r²SCAN ΔSCF predicts that an O atom (neighbours Ga at 1.84 Å (which has 4 O), In at 2.11 Å (6 O), In at 2.14 Å (5 O); 2.73 Å from the defect) at an O vacancy (charge 0; the missing O was bonded to 1 In and 2 Ga; nearest metals In at 1.7 Å, Ga at 1.8 Å, Ga at 2.6 Å, Ga at 3.1 Å and In at 3.8 Å) in amorphous In-Ga-Zn-O (In:Ga:Zn = 3:2:1) (remark: not checked against measurements; a learned potential made the glass) has an O 1s core-level shift (CLS) from the mean O binding energy in the pristine film of 0.01 eV.

PBEsol ΔSCF on HSE06 geometries gives an O atom (bonded to 2 Al at 1.85 to 1.94 Å, 1 Hf at 2.29 Å and 1 Zr at 2.34 Å; 2.4 Å from the defect's centre; 0.3 Å into the amorphous Al2O3 from the interface) at an O vacancy (charge 0; at the interface) in a stack of amorphous Al2O3 with an orthorhombic Hf0.5Zr0.5O2(100) overlayer (remark: atoms' shifts narrowly missed their lab check; one small model of the interface; the alloy is an ordered stand-in; includes this model's interface dipole) an O 1s core-level shift vs. the average line in pristine orthorhombic Hf0.5Zr0.5O2 of 0.29 eV, a ground-state part of the O 1s core-level binding-energy shift vs. the average line in pristine orthorhombic Hf0.5Zr0.5O2 of 0.04 eV and an O 1s final-state shift relative to the mean line of the defect-free orthorhombic Hf0.5Zr0.5O2 interior of 0.25 eV.

HSE06 ΔSCF on r²SCAN+rVV10 geometries predicts that an O atom (in C8H19HfN2O2; bonded to C and Hf; one of 2 alike) of the adsorbed product of the step O-Hf(NEtMe)3* + AcOH → O-Hf(NEtMe)2(OAc)* + HNEtMe (earlier: Hf(NEtMe)4 binds at O-H and loses NEtMe as HNEtMe) on (101) surface of α-cristobalite SiO2 with a single-silanol density of 4.9 nm⁻² (adsorbate coverage of 0.61 per nm²) (remark: not checked against measurements; the product may have lower forms) has an O 1s XPS chemical shift referenced to the O atom bonded to C in the free AcOH molecule of -0.52 eV.

LAK ΔSCF on r²SCAN geometries gives a random atom in amorphous In-Ga-Zn-O (In:Ga:Zn = 1:4:1) (defect-free) (remark: not checked against measurements; a learned potential made the glass) an O 1s binding energy minus its mean over O atoms in the defect-free film, highest of 64 sites of 1.09 eV, a site-to-site variation (1σ) in the O 1s core-level shift across 64 sites of 0.44 eV, an O 1s core-level shift (CLS) from the mean O 1s binding energy of the defect-free film, averaged over the 12 sites with 2 Ga and 1 Zn nearest neighbours of -0.02 eV, an O 1s BE shift vs. the defect-free film's O mean (average of the 14 sites with 3 Ga as bonded neighbors) of 0.07 eV, an O 1s core-level shift (CLS) from the mean O 1s binding energy of the defect-free film, averaged over the 3 sites with 3 Ga and 1 Zn nearest neighbours of 0.20 eV and an O 1s core-level shift (CLS) from the mean O 1s binding energy of the defect-free film, averaged over the 15 sites with 1 In and 2 Ga nearest neighbours of -0.10 eV.

HSE06 ΔSCF on r²SCAN geometries predicts that an O atom (neighbours Ga at 1.82 Å (which has 4 O), Ga at 1.93 Å (5 O), In at 2.09 Å (6 O); 2.7 Å from the defect) at an O vacancy holding one H (charge -1; as H on metal; the missing O was bonded to 1 In and 2 Ga; nearest metals Ga at 1.7 Å, Ga at 1.9 Å, In at 1.9 Å, In at 3.2 Å and In at 3.3 Å) in amorphous In-Ga-O with In:Ga = 2:1 (remark: not checked against measurements; a learned potential made the glass; it may ionize in a larger cell; metals trap two of the electrons, and in HSE06 such forms are almost never as stable as charge +1; without the cell's charged background, about 0.2 eV higher per unit of positive charge) has an O 1s core-level shift (CLS) from the mean O binding energy in the pristine film of -0.03 eV.

PBEsol ΔSCF on r²SCAN+rVV10 geometries predicts that an O atom (bonded to C, and to 3 Mo of the surface) of intact adsorbed Ru(acac)3 on clean (110) surface of molybdenum (adsorbate coverage of 0.65 per nm²) (remark: not checked against measurements; partly dissociated, with a bond stretched by over 18%; at best metastable, as a reacted form is lower) has a work-function-corrected O 1s binding energy shift vs. O with 2 bonded H neighbours in H2O vapour (Φ of the adsorbate-free surface added) of -2.88 eV.

PBEsol ΔSCF on r²SCAN+rVV10 geometries gives an O atom (in CH3O3S, which has no bond to the surface; bonded to S; accepting an H bond from N; one of 3 alike) of reacted MeSO3H (split into CH3O3S (with no bond to the surface) and H (on N)) on TiN(111) with NH adsorbed at 100% of the lattice positions that the next N atoms would occupy (adsorbate coverage of 1.08 per nm²) (remark: not checked against measurements; an idealized termination; other products may be lower; the hole is probably overscreened in this small cell) a core-level O 1s binding-energy shift (relative to O bonded to S in gaseous MeSO3H, after adding the adsorbate-free surface's work function) of -4.48 eV.

HSE06 ΔSCF on r²SCAN geometries predicts that an O atom (neighbours Zn at 1.93 Å (which has 4 O), Zn at 1.97 Å (4 O), Zn at 1.98 Å (3 O), Zn at 2.01 Å (3 O); 1.94 Å from the defect) at an O vacancy with one H 4.2 Å away (charge -1; as H on metal; the missing O was bonded to 1 Ga and 3 Zn; the metals nearest to the vacant site are Zn at 1.4 Å, Zn at 1.4 Å, Zn at 1.6 Å, Zn at 3.4 Å and Zn at 3.4 Å) in amorphous In-Ga-Zn-O (In:Ga:Zn = 1:3:6) (remark: not checked against measurements; a learned potential made the glass; metals trap two of the electrons, and in HSE06 such forms are almost never as stable as charge +1; without the cell's charged background, about 0.2 eV higher per unit of positive charge) has an O 1s core-level shift (CLS) from the mean O binding energy in the pristine film of -1.17 eV.

r²SCAN ΔSCF predicts that a Si atom occupying an Al lattice site adjacent to a Ca atom occupying an Al lattice site in corundum (Al2O3) (charge 0, atom: O with 1 Si at 1.83 Å, 2 Al at 1.84 to 1.90 Å and 1 Ca at 2.33 Å, 1.8 Å from the defect) (remark: such values missed their lab check) has an O 1s BE shift vs. pristine crystal of -0.05 eV, an initial-state component of the oxygen 1s XPS chemical shift, referenced to the defect-free host of 0.03 eV and a final-state term of the O 1s CLS (referenced to the defect-free bulk) of -0.08 eV.

HSE06 ΔSCF predicts that an added O atom (bonded to 1 O at 1.45 Å and 1 Si at 1.67 Å with an angle of 106°; 2.2 Å into the amorphous SiO2 from the interface) at interstitial O (charge 0; 2.2 Å into the amorphous SiO2 from the interface) in a stack of amorphous HfO2 film on amorphous SiO2 (remark: atoms' shifts narrowly missed their lab check; one small model of the interface; includes this model's interface dipole) has an O 1s BE shift (reference: mean peak position inside the amorphous HfO2, defect absent) of 3.17 eV.

r²SCAN ΔSCF on r²SCAN+rVV10 geometries gives an O atom (in C4H13N2OSn; bonded to H and Sn) of the adsorbed product of the step O-Sn(NMe2)3* + H2O → O-Sn(NMe2)2(OH)* + HNMe2 (earlier: Sn(NMe2)4 binds at O-H and loses NMe2 as HNMe2) on OH-terminated bixbyite In2O3(111) with a bridging OH density of 3.4 nm⁻² (adsorbate coverage of 0.56 per nm²) (remark: not checked against measurements; the product may have lower forms) an O 1s chemical shift referenced to the oxygen atom bonded to 2 H in the free H2O molecule of -4.78 eV, an initial-state part of BE(O 1s) − BE(1s of O bonded to 2 H in H2O gas) of -1.75 eV and a final-state contribution to the O 1s core-level shift relative to O bonded to 2 H in gas-phase H2O of -3.03 eV.

HSE06 ΔSCF on r²SCAN geometries gives an O atom (neighbours Ga at 1.83 Å (which has 4 O), Zn at 1.88 Å (3 O), Zn at 1.95 Å (4 O)) in amorphous Ga-Zn-O with Ga:Zn = 1:1 (quenched structure 3, no defects) (remark: not checked against measurements; a learned potential made the glass) an O 1s core-level shift (CLS) from the mean O binding energy in the pristine film of -0.10 eV.

HSE06 ΔSCF gives an O atom (bonded to 2 Al at 1.76 to 1.78 Å and 1 Ga at 2.22 Å; 4.6 Å from the defect's centre; 1.0 Å into the amorphous Al2O3 from the interface) at an O vacancy (charge 0; 0.8 Å into the β-Ga2O3 from the interface) in a stack of amorphous Al2O3 on (-201) β-Ga2O3 (remark: atoms' shifts narrowly missed their lab check; one small model of the interface; the glass has partly ordered; includes this model's interface dipole) a core-level O 1s binding-energy shift relative to the mean line inside the β-Ga2O3 without the defect of -0.19 eV.

HSE06 ΔSCF on r²SCAN geometries gives Al on Y's site next to Hf on Y's site in cubic Y2O3 in Ia-3 (charge +1, on the Y site with 6 O at 2.25 to 2.33 Å and the Y site with 6 O at 2.28 Å, atom: O with 1 Hf at 2.05 Å and 2 Y at 2.21 to 2.26 Å, 2.0 Å from the defect) (remark: such values missed their lab check) an O 1s BE shift vs. pristine crystal of 0.06 eV.

r²SCAN ΔSCF gives an O atom (bonded to 1 Si at 1.60 Å and 1 Ti at 1.82 Å with an angle of 155°; bonded to the added Ti; 3.8 Å into the amorphous SiO2 from the electrode's outer plane) at Ti on Si's site (2.6 Å into the amorphous SiO2 from the electrode's outer plane) in a stack of amorphous SiO2 layer between (0001)-oriented ruthenium electrodes with an additional 1.1 oxygen atoms per square nanometre (remark: atoms' shifts narrowly missed their lab check; one small model of the interface) an O 1s core-level shift relative to the same atom in the defect-free structure of -1.35 eV.

HSE06 ΔSCF gives an O atom (bonded to 2 Al at 1.82 to 1.86 Å and 1 Ga at 2.06 Å; 2.8 Å from the defect's centre; 0.8 Å into the amorphous Al2O3 from the interface at the Ga face (0001) of Al0.25Ga0.75N) at an N vacancy with added F (charge 0; 0.6 Å into the Al0.25Ga0.75N from the interface at the Ga face (0001) of Al0.25Ga0.75N) in a stack of Al0.25Ga0.75N(0001)–Al2O3 interface structure (remark: atoms' shifts narrowly missed their lab check; one small model of the interface; the glass has partly ordered) an O 1s BE shift (reference: mean peak position inside the amorphous Al2O3, defect absent) of -0.21 eV.

HSE06 ΔSCF predicts that an O atom (bonded to 3 Al at 1.79 to 1.94 Å; 6.4 Å from the defect's centre; 2.8 Å into the amorphous Al2O3 from the interface) at an O vacancy with added 2 H (charge 0; 0.2 Å into the Si from the interface) in a stack of Al2O3/Si(001) interface (remark: atoms' shifts narrowly missed their lab check; one small model of the interface; includes a wider rearrangement of the stack) has an O 1s BE shift (reference: mean peak position inside the amorphous Al2O3, defect absent) of -0.42 eV.

LAK ΔSCF on r²SCAN geometries predicts that an O atom (neighbours Ga at 1.86 Å (which has 4 O), Zn at 1.89 Å (4 O), Zn at 2.02 Å (4 O); 3.76 Å from the defect) at an O vacancy holding one H (charge -1; as H on metal; the missing O was bonded to 2 In and 1 Ga; nearest metals Ga at 2.0 Å, In at 2.4 Å, In at 2.4 Å, Zn at 3.1 Å and Ga at 3.1 Å) in amorphous In-Ga-Zn-O (In:Ga:Zn = 2:1:3) (remark: not checked against measurements; a learned potential made the glass; it may ionize in a larger cell; metals trap two of the electrons, and in HSE06 such forms are almost never as stable as charge +1; includes a lasting rearrangement of the glass; without the cell's charged background, about 0.2 eV higher per unit of positive charge) has an O 1s core-level shift (CLS) from the mean O binding energy in the pristine film of -0.10 eV.

HSE06 ΔSCF on r²SCAN geometries predicts that an O atom (neighbours Zn at 1.98 Å (which has 5 O), In at 2.01 Å (4 O), In at 2.04 Å (4 O); 3.12 Å from the defect) at an O vacancy holding one H (charge +1; as H on metal; the missing O was bonded to 2 In and 1 Ga; nearest metals Ga at 1.8 Å, In at 2.5 Å, In at 2.5 Å, Zn at 3.2 Å and In at 3.6 Å) in amorphous In-Ga-Zn-O (In:Ga:Zn = 5:1:6) (remark: not checked against measurements; a learned potential made the glass; without the cell's charged background, about 0.2 eV higher per unit of positive charge) has an O 1s core-level shift (CLS) from the mean O binding energy in the pristine film of 0.85 eV.

HSE06 ΔSCF on r²SCAN geometries predicts that an O atom (neighbours In at 2.09 Å (which has 6 O), In at 2.21 Å (5 O), In at 2.22 Å (6 O), Zn at 2.37 Å (5 O); 2.62 Å from the defect) at an O vacancy with one H 2.2 Å away (charge -1; as H on metal; the missing O was bonded to 2 In and 1 Zn; the metals nearest to the vacant site are In at 1.6 Å, Zn at 1.7 Å, In at 2.4 Å, Ga at 3.3 Å and In at 3.5 Å) in amorphous In-Ga-Zn-O (In:Ga:Zn = 3:1:1) (remark: not checked against measurements; a learned potential made the glass; it may ionize in a larger cell; metals trap two of the electrons, and in HSE06 such forms are almost never as stable as charge +1; without the cell's charged background, about 0.2 eV higher per unit of positive charge) has an O 1s core-level shift (CLS) from the mean O binding energy in the pristine film of -0.65 eV.

LAK ΔSCF on r²SCAN geometries predicts that an O atom (neighbours Ga at 1.82 Å (which has 4 O), Ga at 1.84 Å (3 O), Ga at 1.88 Å (5 O); 2.59 Å from the defect) at an O vacancy holding two H (charge 0; as two H on metals; the missing O was bonded to 3 Ga; nearest metals Ga at 1.7 Å, Ga at 1.9 Å, Ga at 2.3 Å, Ga at 3.3 Å and Ga at 3.4 Å) in amorphous Ga-Zn oxide (Ga:Zn = 5:1) (remark: not checked against measurements; a learned potential made the glass) has an O 1s core-level shift (CLS) from the mean O binding energy in the pristine film of 0.04 eV.

LAK ΔSCF on r²SCAN geometries gives an O atom (neighbours Ga at 1.92 Å (which has 5 O), Ga at 1.94 Å (3 O), Zn at 2.02 Å (4 O), Zn at 2.08 Å (5 O); 2.94 Å from the defect) at an O vacancy holding two H (charge 0; as two H on metals; the missing O was bonded to 2 Ga and 2 Zn; nearest metals Ga at 2.2 Å, Ga at 2.4 Å, Zn at 2.5 Å, Zn at 2.6 Å and Ga at 3.6 Å) in amorphous Ga-Zn-O with Ga:Zn = 2:1 (remark: not checked against measurements; a learned potential made the glass) an O 1s core-level shift (CLS) from the mean O binding energy in the pristine film of -0.08 eV.

HSE06 ΔSCF gives an O atom (bonded to 1 Al at 1.75 Å and 1 Zr at 1.94 Å with an angle of 177°; 1.5 Å from the defect's centre; 0.4 Å into the amorphous Al2O3 from the interface) at an O vacancy (charge +2; 0.5 Å into the amorphous Al2O3 from the interface) in a stack of amorphous ZrO2 film on amorphous Al2O3 (remark: atoms' shifts narrowly missed their lab check; one small model of the interface; includes a wider rearrangement of the stack; includes this model's interface dipole; not converged with the cell's size) an O 1s BE shift (reference: mean peak position inside the amorphous ZrO2, defect absent) of 0.51 eV.

HSE06 ΔSCF predicts that an O atom (bonded to 3 Al at 1.81 to 1.88 Å; 0.6 Å into the amorphous Al2O3 from the interface) in a stack of amorphous Al2O3 film on amorphous InGaZnO4 (remark: atoms' shifts narrowly missed their lab check; one small model of the interface) has a ΔEB(O 1s) referenced to the average line position inside the a-Al2O3 layer of -0.27 eV.

HSE06 ΔSCF on r²SCAN geometries gives a Li interstitial adjacent to an Al atom occupying a Hf lattice site in monoclinic HfO2 in P2_1/c (charge 0, atom: O with 1 Li at 2.00 Å, 1 Al at 2.01 Å and 2 Hf at 2.13 to 2.20 Å, 2.0 Å from the defect) (remark: such values missed their lab check) an O 1s core-level shift relative to the same site in the perfect crystal of -0.13 eV and an O 1s core-level binding energy shift relative to the average over O sites in the perfect crystal of -0.39 eV.

r²SCAN ΔSCF gives an O atom (of a hydroxyl; neighbours Ga at 1.96 Å (which has 5 O), Ga at 2.09 Å (5 O), In at 2.19 Å (6 O); H at 0.989 Å; 0.99 Å from the defect) at interstitial H (charge +1; as a hydroxyl; nearest metals Ga at 2.6 Å, Ga at 2.6 Å, In at 2.7 Å, Zn at 2.8 Å and Ga at 2.8 Å) in amorphous In-Ga-Zn-O (In:Ga:Zn = 2:3:1) (remark: a learned potential made the glass; includes a lasting rearrangement of the glass; without the cell's charged background, about 0.2 eV higher per unit of positive charge) an O 1s core-level shift (CLS) from the mean O binding energy in the pristine film of 1.25 eV.

PBEsol ΔSCF on r²SCAN geometries predicts that an O atom (bonded to 1 Si at 1.62 Å and 1 Ti at 1.88 Å with an angle of 95°; bonded to the added Ti; 4.0 Å into the amorphous SiO2 from the electrode's outer plane) at Ti on Si's site (2.1 Å into the amorphous SiO2 from the electrode's outer plane) in a stack of a-SiO2 between two TiN(001) contacts (1.7 extra O/nm²) (remark: atoms' shifts narrowly missed their lab check; one small model of the interface) has an O 1s core-level shift relative to the same atom in the defect-free structure of -2.00 eV, an initial-state part of the defect-induced O 1s BE shift (same atom, with vs. without the defect) of -0.95 eV and a final-state component of the O 1s CLS vs. the same atom in the defect-free cell of -1.05 eV.

LAK ΔSCF on r²SCAN geometries predicts that an O atom (bonded to 1 Ti at 1.92 Å, 1 Mo at 2.01 Å and 1 Hf at 2.05 Å; bonded to the added Ti; 1.9 Å into the monoclinic HfO2(010) from the electrode's outer plane) at Ti on Hf's site (3.2 Å into the monoclinic HfO2(010) from the electrode's outer plane) in a stack of monoclinic-phase HfO2(010) capacitor with Mo(110) electrodes and 5.6 excess O atoms per nm² (remark: atoms' shifts narrowly missed their lab check; one small model of the interface) has an O 1s core-level shift relative to the same atom in the defect-free structure of -0.01 eV.

PBEsol ΔSCF on r²SCAN+rVV10 geometries predicts that an O atom (bonded to Mo, and to In of the surface; one of 2 alike) of intact adsorbed MoO2Cl2 on bare InP(110) (coverage 0.68 per nm²) (remark: not checked against measurements; less sure, as electrons probably drifted into a level that the hole pulls down) has an O 1s XPS chemical shift referenced to the O atom bonded to Mo in the free MoO2Cl2 molecule of -2.66 eV.

HSE06 ΔSCF on r²SCAN geometries gives a Ta atom occupying a Hf lattice site adjacent to a La atom occupying a Zr lattice site in HfZrO4 in Pc (polar orthorhombic phase, Hf and Zr in alternate (001) planes, charge 0, atom: O with 1 Ta at 1.93 Å, 1 Zr at 2.13 Å and 1 La at 2.25 Å, 1.9 Å from the defect) (remark: such values missed their lab check) an O 1s core-level shift relative to the same site in the perfect crystal of 0.11 eV and an O 1s core-level binding energy shift relative to the average over O sites in the perfect crystal of -0.12 eV.

RPBE ΔSCF on r²SCAN+rVV10 geometries predicts that an O atom (bonded to 3 Al of the surface) of the adsorbed product of the step OMe* → O* + CH3* (earlier: OMe is adsorbed alone) on bare Al(111) (coverage 0.91 per nm²) (remark: not checked against measurements; the product may have lower forms) has a core-level O 1s binding-energy shift (relative to O bonded to H and C in gaseous MeOH, after adding the adsorbate-free surface's work function) of -4.25 eV.

PBEsol ΔSCF on r²SCAN geometries gives an O atom (bonded to 3 Al at 1.76 to 2.01 Å; 3.5 Å from the defect's centre; 3.5 Å into the amorphous Al2O3 from the electrode's outer plane) at La on Al's site (2.4 Å into the amorphous Al2O3 from the electrode's outer plane) in a stack of amorphous Al2O3 between Mo(110) electrodes with 6.2 more O per nm² (remark: atoms' shifts narrowly missed their lab check; one small model of the interface; the stack has a lower, rebuilt form; the shift's zero is unsure by a few tenths of an eV) a shift in the oxygen 1s core-electron binding energy from its mean between 3 and 5.5 Å from the metal in defect-free amorphous Al2O3 of -0.06 eV, an initial-state contribution to the O 1s core-level shift relative to the average line 3 to 5.5 Å from the metal in defect-free amorphous Al2O3 of 0.05 eV and a core-hole screening contribution to the O 1s binding energy shift, referenced to the average over sites 3–5.5 Å from the metal in defect-free a-Al2O3 of -0.11 eV.